Calculated properties

We ran r2SCAN+rVV10 on GaMe3 adsorbed on bare Nb(110) (coverage 0.81 per nm², reacted: split into GaCH3 (on Nb) and 2 × CH3 (on Nb), 2 Ga-C bonds opened) (remark: this method missed its lab check; other products may be lower) and found that its reactive adsorption energy from the gas (negative if exothermic) is -3.67 eV.